Calculations on a neutral vacancy on the N sublattice in Al2In2NP3 (space group #156) (supercell of 32 atoms) with r2SCANh (remark: doubtful) yield a total magnetic moment per cell of 0.500 μ_B and a maximum atom-resolved spin moment of 0.067 μ_B.

With WC, we obtain for the (11-20) surface of MgLaNi2As2 (space group P-3m1) (8.2 Å film) a calculated electronic band gap of 0.00 eV.

With r²SCAN, we obtain for the (100) facet of Au2RbAsS4 (space group #23) (thickness t = 9.3 Å) an ionisation energy of 5.46 eV.

With rev-vdW-DF2, we obtain for a substitutional Pb dopant in gray arsenic (doped with 3.12% lead and biaxially strained by +2.4% in the (0001) plane) a lattice parameter a of 3.907 Å, a c-axis length of 10.40 Å, an average of the 3 shortest interatomic distances from the doping site of 2.833 Å and a ΔV_atom/V_atom of 2.361 %.

Calculations on a neutral Ag vacancy (13-fold site) in Pd2Ag7 (space group P-62m) (27-atom cell, Ag-rich) with r²SCAN yield a defect formation enthalpy ΔH_f of 1.21 eV.

With HSE06, we obtain for a neutral Ti vacancy (site 2 of 5) in Ti12PtIn3 (space group P4/mmm) (32-atom cell) a DOS within ~0.4 eV of E_F of 0.821 states/eV per atom.

Calculations on Pd5S2 (space group #15) with HSE06 yield a DOS within ~0.4 eV of E_F of 0.384 states/eV per atom.

With HSE12s, we obtain for Br incorporated on the S sublattice (next to 2 Te and 1 Zr) in a sheet of ZrTeS4 (1 of 48 replaced) (remark: doubtful: the cells may differ in a second way, such as a distortion that only some of them made, so their differences needn't come from the stated change) an ionisation energy of 4.81 eV.

With HSE06, we obtain for a neutral native Bi interstitial in BiMgBaH (space group #156) (32-atom cell, μ_i = μ_i(pure element)) (remark: doubtful: it includes the strain energy of another functional's geometry) a defect formation enthalpy ΔH_f of 3.56 eV.

With r²SCAN, we obtain for the (001) facet of PtSrGe (space group #198) (thickness t = 9.9 Å) a DOS within ~0.2 eV of E_F of 0.467 states/eV per atom.

Calculations on Al incorporated on the Mn sublattice in MnFrCl3 (space group #194) (1 of 6 replaced) with GGA-PBEsol yield a total magnetic moment per cell of 24 μ_B and a maximum atom-resolved spin moment of 4.273 μ_B.

With HSE06, we obtain for the (001) facet of Cu5CoY6 (space group #71) (thickness t = 14.4 Å) a work function Φ of 3.18 eV.

Calculations on Li incorporated on the Pb sublattice (site 1 of 3) in Sn2CdPb3Se6 (space group #1) (1 of 6 replaced) with GGA-PBEsol yield a substitution energy E_sub of -0.71 eV.

With vdW-DF2, we obtain for ZrTi2Pt9 (space group P-3m1) (remark: doubtful: it includes the strain energy of another functional's geometry) an E_mix (ref. TiPt3 and ZrPt3, both Pm-3m) of 4.564 meV atom⁻¹.

With HISS, we obtain for the (10-10) facet of SnMnTl2Cl6 (space group #148) (thickness t = 8.6 Å) (remark: not the ground state) a calculated electronic band gap of 4.41 eV.

Calculations on a neutral vacancy on the Zr sublattice in AgAuZr2 (space group #123) (supercell of 32 atoms) with GGA-PBEsol yield a DOS within ~0.4 eV of E_F of 1.006 states/eV per atom.

Calculations on Br incorporated on the B sublattice (site 2 of 3) in yttrium tetraboride (YB4) (space group #127) (x_Br = 6.25%) with MS-PBEl yield a DOS within ~0.4 eV of E_F of 0.213 states/eV per atom.

With GGA-PBEsol, we obtain for Rb2SrSe2O8 (space group R-3m) a m_e* of 0.51 m_e.

With HSE06, we obtain for a neutral Se-on-Te antisite in Cu3NbSe3Te (space group R3m) (32-atom cell, from the pure elements) (remark: doubtful: it includes the strain energy of another functional's geometry) a defect formation enthalpy ΔH_f of -0.51 eV.

With r²SCAN, we obtain for Cl incorporated on the Se sublattice (next to 3 Cd and 1 Hg) in ordered Cd0.75Hg0.25Se0.5Te0.5 (space group #6) (1 of 8 replaced) a lattice parameter a of 7.739 Å, a unit-cell parameter b of 4.552 Å, a c-axis length of 7.908 Å, an average of the 4 shortest interatomic distances from the doping site of 3.096 Å and a ΔV_atom/V_atom of 2.104 %.

With LDA, we obtain for the (010) surface of Ag2In2GeO6 (space group C2/m) (9.5 Å film) an ionisation energy of 5.01 eV.

Calculations on Cu incorporated on the Nb sublattice in rock-salt niobium carbide (1 of 16 replaced) with HSE06 yield a DOS within ~0.4 eV of E_F of 0.319 states/eV per atom.

With r²SCAN, we obtain for Ge incorporated on the Si sublattice in Sc3SiTe2 (space group #12) (1 of 6 replaced) a DOS within ~0.4 eV of E_F of 0.406 states/eV per atom.

With HSE12, we obtain for the (010) surface of Cs2CaCd2S4 (space group C2/m) (4.2 Å film) an ionisation energy of 5.20 eV.